DFT results

According to PET-OMat-S (machine-learned potential), TaSbSe5 (I4mm) has a mean atomic volume of 47 Å3/atom.
According to PET-OMAD-S (machine-learned potential), SnCSi$_{6}$ (R3m, no. 160) has a ΔH$_{f}$ of 0.2 eV per atom.
At the DFT (PBEsol) level, Cs2HgSe (Fm-3m) (on the lattice of Cs2HgTe) shows a polycrystalline shear modulus in the Voigt-Reuss-Hill approximation of 5.55 GPa, a Hill-averaged Young's modulus of 13.65 GPa, an elastic stiffness coefficient c$_{11}$ of 14.82 GPa, an elastic stiffness coefficient c$_{12}$ of 5.26 GPa and an elastic stiffness coefficient c$_{44}$ of 6.13 GPa.
At the SevenNet-0+D3(BJ) (machine-learned potential) level, Al$_{2}$ScYO$_{6}$ (P$\bar{3}$m1, no. 164) shows a polycrystalline shear modulus in the Voigt-Reuss-Hill approximation of 86.68 GPa, a Hill-averaged Young's modulus of 225.1 GPa, an elastic stiffness coefficient c$_{11}$ of 264.4 GPa, an elastic stiffness coefficient c$_{12}$ of 135.4 GPa, an elastic stiffness coefficient c$_{13}$ of 144.6 GPa and an elastic stiffness coefficient c$_{33}$ of 301.1 GPa.